Simulation summary

Ti3Ru3Ni2Al2 (Amm2) by HSEsol -> N(E) within ~0.2 eV of EF 0.376 states/eV per atom